Simulation summary

Crystal, System, Theory, Remark, Bader charge of N (ground state) [e], "Bader charge of N (with the core hole, counting its charge) [e]"
bare β-Si3N4(10-10), "surface N atom (bonded to H and 2 Si; level with the adsorbate-free surface's top heavy atom) beside reacted HCl (split into Cl (on Si) and H (on N)), coverage 0.76 per nm²", r²SCAN on r²SCAN+rVV10 geometries, other products may be lower, -1.99, -1.57